Simulation summary

PET-OMat-S (machine-learned potential) run on Si4GeSn3 in P2 finished: bulk modulus B0 = 56 GPa
PBE+U run on Sr2NdMn3O9 in C2/c finished: enthalpy of formation = -2.66 eV/atom
DFT-PBE run on CuSn4AuBi4 in C2, biaxially strained by +2.4% in the (001) plane finished: lattice parameter a = 6.843 Å, cell parameter along the b axis = 12.96 Å, unit-cell edge length c = 6.468 Å, crystallographic density Dx = 9.095 g/cm³, nearest-neighbor distance averaged over all atoms = 2.893 Å, min. Sn–1NN distance = 2.768 Å
DFT-PBE run on BaAl2PbO6 in P4/mmm finished: electronic density of states near the Fermi level (within about 0.2 eV) = 0.634 states/eV per atom
SevenNet-l3i5 (machine-learned potential) run on PtIrSi in F-43m finished: minimum optical phonon frequency ω_min at the Γ point (imaginary modes negative) = 143.0 cm⁻¹
vdW-DF-cx run on α-ThSi2-type lanthanum disilicide finished: electronic density of states near the Fermi level (within about 0.2 eV) = 0.518 states/eV per atom
DFT-PBE run on In3P2As in P3m1 finished: lattice parameter a = 4.266 Å, unit-cell edge length c = 10.46 Å, crystallographic density Dx = 4.847 g/cm³, nearest-neighbor distance averaged over all atoms = 2.596 Å
PET-MAD-S 1.6 (machine-learned potential) run on VTaNbC3 in P-3m1, P-3m1 atomic arrangement with 0% mixed pairs finished: enthalpy of formation = -0.65 eV/atom